Calculated properties

r2SCAN+rVV10 gives Cl4GeTl2 in I4/mmm an average volume per atom of 30 Å3/atom.
r2SCAN+U predicts that CCrKO7P in P2_1 has an effective density of states at the valence band edge at 300 K of 9e+19 cm⁻³, an energy offset ΔE to the next same-spin valence band of 0.14 eV and a depth of the opposite-spin valence-band top below the VBM of 0.47 eV.
r2SCAN gives CuAlGeS4 in I-4 an average Bader charge of Cu of 0.54 e, an average Bader charge of Al of 2.33 e, an average Bader charge of Ge of 1.40 e and an average Bader charge of S of -1.07 e.
r2SCAN predicts that Ga2Ni2Y3 in Pbcm has a ρ × λ (worst axis) of 27.8 ×10⁻¹⁶ Ω m².